Calculated properties

amorphous SiO2 with a surface OH concentration of 4.1 × 10¹⁴ cm⁻², etch step (*O)3Si(OH) + H2O(g) → (*O)2Si(OH)2 + *OH (H2O breaking the Si-O back bond), at a site where one Si atom starts bonded to O at 1.59, O at 1.61, O at 1.64, O at 1.65 Å, 1.45 nm² cell by HSE06-D3(BJ)//r²SCAN+rVV10 (remark: not checked against measurements; one patch of a glass that a learned potential made; one site of one small amorphous model; the surface is metastable, as it has a lower form) -> adsorption energy before reaction (negative if bound) -0.74 eV, reaction energy referenced to the separated reactants -1.13 eV, energy of reaction at the most stable site found, referenced to the separated reactants -1.26 eV
otherwise H-covered Si(001)-2×1, reaction SiH3CH3(g) → SiH2CH3* + H* (dissociative adsorption) at the two atoms of one dimer (bare Si and bare Si), 2.36 nm² cell by HSE06-D3(BJ)//r²SCAN+rVV10 with a ωB97M-V cluster correction (remark: not checked against measurements) -> adsorption energy before reaction (negative if bound) -0.54 eV, energy of reaction, from isolated reactants to product -2.46 eV